Calculated properties

Within HSE06 hybrid DFT, VZrCN(112̄0) surface [R3̄m] (7.7 Å film) is found to have a vacuum work function of 2.97 eV.
Within HSE06 hybrid DFT, Y₃Sc₂InN₆(100) surface [C2/m] (15.0 Å film) (remark: doubtful: it includes the strain energy of another functional's geometry) is found to have a surface energy γ of 2.55 J/m2.
VMoMnFeAl [R3m] was studied in SCAN+rVV10, where its density of electronic states g(E) within roughly 0.4 eV on either side of the Fermi level equals 0.552 states/eV per atom.
Within PBEsol+DMFT, Ni₄InSn₆ [I4̄2m] is found to have a largest persistent d-electron local moment in the paramagnet of 0.046 μ_B, a largest instantaneous d-shell moment m_inst of 0.947 μ_B and a quasiparticle mass renormalization of 1.136.